vacuum-separated ZrO$_2$ (101) slab containing 3 cation planes and constructed from the tetragonal structure (space group P42/nmc), indices defined for lattice constants 3.6, 3.6, 5.2 Å, nothing adsorbed; r2SCAN+rVV10 (remark: not checked against measurements); surface energy (mean of both faces) 1.45 J m-2; energy with respect to the bulk monoclinic (P21/c) phase 745.5 meV per cation; ΔE$_{bulk}$ of the parent phase relative to the m-phase (P21/c) 60.9 meV per cation; magnitude of the vacuum potential step across the slab 0.00 eV
hydroxylated wz-ZnO(0001) (5.6 μ-OH nm⁻²), In atom (in C2H6In; bonded to 2 C, and to 2 O of the surface) of reacted InMe3 (split into C2H6In (on O) and CH3 (on Zn)), surface concentration Γ = 0.92 nm⁻²; r2SCAN+rVV10 (remark: the slab has an unscreened polarization field; other products may be lower); length of the shortest indium–carbon bond 2.16 Å; longest In-C bond distance 2.17 Å; In–O bond length to the surface 2.15 Å; z − z(top heavy atom of the adsorbate-free surface) 2.1 Å
freestanding (001)-oriented HfO$_2$ thin film 4 cation layers thick, cut from the ferroelectric orthorhombic Pca2_1 phase, polar axis along c, 1×2 cell, 1 O²⁻ moved from the negative to the positive face per 52 Å² cell, face polarity as cut; PBEsol on r2SCAN+rVV10 geometries (remark: not checked against measurements); ΔE$_{bulk}$ of the parent phase relative to the m-phase (P21/c) 60.0 meV per cation
vacant oxygen site near the boundary between amorphous Al$_2$O$_3$ and the ($\bar{2}$01) face of β-phase Ga$_2$O$_3$, 6.0 Å into the β-Ga2O3 from interface 2, at a site bonded to 4 Ga; DFT (r2SCAN) (remark: one site in one model; a metastable level in HSE06; the same calculation in HSE06 missed its lab check); (+1/0) charge transition level above the VBM of β-Ga$_2$O$_3$ 1.90 eV
oxidation reaction between aqueous ethaneperoxoic acid and the silicon-germanium bond of Si(OSiH$_3$)$_3$-GeH$_3$ (cluster representation of SiGe with its native oxide on top), 3 more waters included explicitly, 1 mol dm⁻³ etchant, oxidation proceeds stepwise; ωB97M-V/SMD//B3LYP-D4 (remark: this method missed its lab check); ΔG(separated reactants → reactant complex) at 25 °C 25.0 kJ mol⁻¹; relative Gibbs energy of the intermediate adduct (25 °C, separated reactants taken as zero) 75.0 kJ mol⁻¹; Gibbs energy of the second transition state relative to the separated reactants (Ge-O forms, Si-Ge breaks, O-O breaks and 2 H transfers, 25 °C) 86.4 kJ/mol; ΔG of the product complex vs. separated reactants (25 °C) -455.8 kJ mol⁻¹
one Br atom on free-standing graphene with a six-atom hole (one ring) whose 6 rim atoms are replaced by N; HSE06-D3(BJ) on r2SCAN+rVV10 geometries (remark: barely checked against measurements); atomic binding energy at the strongest binding site (free-atom reference, exothermic positive) 0.43 eV; energy relative to ½ Br2 (at its deepest site) 0.72 eV
sinoite (Si$_2$N$_2$O), complex formed by an interstitial H atom and a N monovacancy, charge -1, spin 1/2, about C1 symmetry, nucleus: Si with 1 O at 1.68 Å, 2 N at 1.78 to 1.80 Å and 1 Si at 2.52 Å, 2.69 Å from the atom with the most spin; hybrid DFT (HSE06) (remark: this charge is never the stable one; the isotropic part lacks core polarization); ²⁹Si principal hyperfine coupling constant (smallest in magnitude) -52.1 MHz; intermediate-magnitude principal value of the ²⁹Si hyperfine tensor -59.4 MHz; silicon-29 hyperfine interaction along the principal axis of strongest coupling -109 MHz
the Σ11 (113)[1-10] symmetric tilt grain boundary in fcc Cu; DFT (r2SCAN) (remark: this method missed its lab check); GB energy 0.348 J m-2; area-normalized excess volume 0.14 Å
inward transport of atomic sulfur at the RuAl (100) facet terminated by aluminum, 1.4 S nm⁻², initial state: lowest-energy site ≤ 2.15 Å deep, final state: lowest-energy site 2.15–4.3 Å deep; RPBE + harmonic transition-state theory on rescaled rev-vdW-DF2 geometries and vibrations (remark: not checked against measurements; a host atom moved far off its site; metastable, as a structure with a displaced host atom lies over 1 eV lower; the saddle leads to a state with a displaced host atom); log₁₀ k (T = 200 °C, k in s⁻¹) 1.6; log₁₀ k (T = 300 °C, k in s⁻¹) 3.5; log₁₀ k (T = 400 °C, k in s⁻¹) 4.9
reaction Rh(acac)(CO)* → Rh(acac)* + CO* on Rh(111), acac: acetylacetonate; RPBE//rev-vdW-DF2 (remark: this method puts whole depositions too far uphill); reaction energy E$_{rxn}$, non-interacting separate adsorbates 0.32 eV
an isolated pair of neutral Pt and Pb atoms, lowest electronic state found, relative to the separate atoms; scalar-relativistic r2SCAN (remark: not checked against measurements); pair potential V(r) at r = 1 Å 387.0 eV; pair potential V(r) at r = 1.1 Å 247.8 eV
H atom adsorbed on Mo(110) at a H precoverage of 9.1 nm⁻², 1.75 nm² surface supercell; rev-vdW-DF2 (remark: this method missed its lab check on clean surfaces; the clean surface's cell may differ in width); coverage-induced change in adsorption energy from the clean surface (positive if weaker) -0.04 eV
the gas-phase reaction BHI2 → BHI + I; a collision-limit estimate on r2SCAN-D4//PBE0-D3(BJ) (remark: not checked against measurements); common logarithm of an upper bound on the high-pressure-limit rate constant in s⁻¹ at 200 °C -19.7; common logarithm of an upper bound on the high-pressure-limit rate constant in s⁻¹ at 300 °C -13.3; common logarithm of an upper bound on the high-pressure-limit rate constant in s⁻¹ at 400 °C -8.9
alpha-quartz SiO$_2$ in P3$_2$21, complex formed by an interstitial F atom and N at the O position, charge +1, spin 1/2, about C1 symmetry, nucleus: O with 2 Si at 1.59 to 1.63 Å, 2.64 Å from the atom with the most spin; PBEsol on HSE06 geometries; ¹⁷O Fermi contact term -3.55 MHz; ¹⁷O axial hyperfine parameter b with A∥ = a + 2b -3.50 MHz; ¹⁷O quadrupole coupling constant -4.91 MHz; spin-up minus spin-down electron count in the atom's Voronoi cell 0.020 electrons
one Mn atom on free-standing monolayer 1H-TaS2 with two S vacancies, one in each face and as close as they can be; RPBE on rev-vdW-DF2 geometries (remark: not checked against measurements; assumes that the spin changes freely); through-plane migration barrier across the sheet from the landing site 2.14 eV
clean cobalt (0001) surface, inhibitor layer of butanethiol (bound by BuSH → C4H9S* + ½ H2), in-plane cell area 1.47 nm², areal density of 0.7 molecules/nm²; r2SCAN+rVV10; electronic work function (eWF) 4.37 eV